First-principles data

With CCSD(T)//ωB97X-D3(BJ), we obtain for gaseous SeMe(NEt2) (name: (diethylamido)(methyl)selenium) (remark: not checked against measurements) a vertical IE of 8.24 eV, an adiabatic electron affinity for forming the anion as weakly bound fragments of 0.13 eV and a negative-ion vertical detachment energy (ion made up of loosely held fragments) of 2.24 eV.

With B2GP-PLYP-D3(BJ)//ωB97X-D3(BJ), we obtain for gaseous BCl2(NC4H8) (name: dichloro(pyrrolidino)borane) a vertical IE of 9.29 eV.